Computed values

When manganese on the gallium site paired with a gallium monovacancy (Mn_{Ga}–V_{Ga}) in alpha-GaN (charge 0, spin 5/2, about Cs symmetry, nucleus: Ga with 4 N at 1.93 to 1.95 Å, 4.51 Å from the atom with the most spin, mean of 2 alike) is calculated with DD-PBE0 on HSE06 geometries (remark: may be spin-contaminated; the isotropic part lacks core polarization), the isotropic ⁶⁹Ga hyperfine coupling a is -19.1 MHz and the axial ⁶⁹Ga hyperfine coupling b (A∥ = a + 2b) is -0.16 MHz.
When titanium in an interstitial position (Ti_{i}) in zinc-blende GaAs [F-43m] (charge +2, spin 1, about C3v symmetry, nucleus: Ga with 4 As at 2.38 to 2.56 Å and 1 Ti at 2.66 Å, 2.66 Å from the atom with the most spin, mean of 3 alike) is calculated with hybrid DFT (HSE06) (remark: the isotropic part lacks core polarization), the isotropic ⁶⁹Ga hyperfine coupling a is -38.4 MHz and the axial ⁶⁹Ga hyperfine coupling b (A∥ = a + 2b) is 3.29 MHz.
We ran DD-PBE0 on HSE06 geometries on lithium on the gallium site paired with an oxygen monovacancy (Li_{Ga}–V_{O}) in monoclinic Ga2O3 (charge +1, spin 1/2, on the Ga site with 4 O at a mean 1.84 Å and the O site with 3 Ga at a mean 1.91 Å, about C1 symmetry, nucleus: Ga with 4 O at 1.83 to 1.86 Å, 3.32 Å from the atom with the most spin) (remark: the isotropic part lacks core polarization) and found that its isotropic ⁶⁹Ga hyperfine coupling a is -15.2 MHz and its axial ⁶⁹Ga hyperfine coupling b (A∥ = a + 2b) is 0.51 MHz.
When gallium on the aluminum site paired with an aluminum monovacancy (Ga_{Al}–V_{Al}) in w-AlN (charge -2, spin 1/2, about Cs symmetry, nucleus: Ga with 4 N at 1.91 to 1.95 Å, part of the defect, 1.92 Å from the atom with the most spin) is calculated with DD-PBE0 on HSE06 geometries (remark: the isotropic part lacks core polarization), the isotropic ⁶⁹Ga hyperfine coupling a is -91.1 MHz and the axial ⁶⁹Ga hyperfine coupling b (A∥ = a + 2b) is 3.25 MHz.
We ran r²SCAN on HSE06 geometries on the gallium–vacancy pair (Ga_{Ge}–V_{Ge}) in diamond-cubic Ge (at the measured lattice, charge 0, spin 1/2, about Cs symmetry, nucleus: Ga with 3 Ge at 2.42 to 2.43 Å, part of the defect, 3.98 Å from the atom with the most spin) (remark: sensitive to the k-mesh; the isotropic part lacks core polarization; in a test radical the isotropic part was over 25% off the all-electron value) and found that its isotropic ⁶⁹Ga hyperfine coupling a is 11.7 MHz and its axial ⁶⁹Ga hyperfine coupling b (A∥ = a + 2b) is 0.78 MHz.
When Au on Si's site next to Ga on Si's site in diamond cubic Si [Fd-3m] (charge -1, spin 1/2, about Cs symmetry, nucleus: Ga with 3 Si at 2.39 Å and 1 Au at 2.65 Å, part of the defect, 3.89 Å from the atom with the most spin) is calculated with DD-PBE0 on HSE06 geometries (remark: the isotropic part lacks core polarization), the isotropic ⁶⁹Ga hyperfine coupling a is -20.3 MHz and the axial ⁶⁹Ga hyperfine coupling b (A∥ = a + 2b) is -2.99 MHz.
When gallium on the tin site paired with niobium on the tin site (Ga_{Sn}–Nb_{Sn}) in rutile SnO2 (charge +1, spin 1/2, about Cs symmetry, nucleus: Ga with 5 O at 1.91 to 2.17 Å, part of the defect, 2.17 Å from the atom with the most spin) is calculated with PBEsol on HSE06 geometries (remark: the isotropic part lacks core polarization), the isotropic ⁶⁹Ga hyperfine coupling a is -40.5 MHz and the axial ⁶⁹Ga hyperfine coupling b (A∥ = a + 2b) is 0.58 MHz.
When gallium on the indium site paired with magnesium on the indium site (Ga_{In}–Mg_{In}) in bixbyite In2O3 [Ia-3] (charge 0, spin 1/2, on the In site with 6 O at a mean 2.18 Å and the In site with 6 O at a mean 2.19 Å, about C1 symmetry, nucleus: Ga with 6 O at 2.00 to 2.15 Å, part of the defect, 2.15 Å from the atom with the most spin) is calculated with DD-PBE0 on HSE06 geometries (remark: a lower, rearranged state exists; the isotropic part lacks core polarization), the isotropic ⁶⁹Ga hyperfine coupling a is -44.9 MHz and the axial ⁶⁹Ga hyperfine coupling b (A∥ = a + 2b) is -0.62 MHz.
When tellurium on the phosphorus site paired with a gallium monovacancy (Te_{P}–V_{Ga}) in zinc-blende GaP (charge -1, spin 1/2, about Cs symmetry, nucleus: Ga with 4 P at 2.33 to 2.39 Å, 5.88 Å from the atom with the most spin, mean of 2 alike) is calculated with PBEsol on HSE06 geometries (remark: the isotropic part lacks core polarization), the isotropic ⁶⁹Ga hyperfine coupling a is 18.5 MHz and the axial ⁶⁹Ga hyperfine coupling b (A∥ = a + 2b) is 4.23 MHz.
We ran hybrid DFT (HSE06) on gallium on the silicon site paired with oxygen in an interstitial position (Ga_{Si}–O_{i}) in 4H-SiC (4H polytype, charge 0, spin 1/2, on the quasi-cubic site of Si, about Cs symmetry, nucleus: Ga with 3 C at 1.94 to 1.96 Å and 1 O at 2.01 Å, part of the defect, 2.45 Å from the atom with the most spin) (remark: rough, as it's sensitive to the k-mesh; the isotropic part lacks core polarization) and found that its isotropic ⁶⁹Ga hyperfine coupling a is -32.4 MHz and its axial ⁶⁹Ga hyperfine coupling b (A∥ = a + 2b) is 4.24 MHz.